Calculated properties

At the LDA level, ordered Ge1.5Si1.5N4 [R3, no. 146] (biaxially strained by -1.6% in the (0001) plane) shows a mean in-plane stress, positive in tension of -8.808 GPa.

At the PBE level, InGaO3 (indium gallium oxide) [R3c, no. 161] ((11-20) in-plane biaxial strain of +3%, no out-of-plane cell relaxation) shows a mean in-plane stress, positive in tension of 8.472 GPa.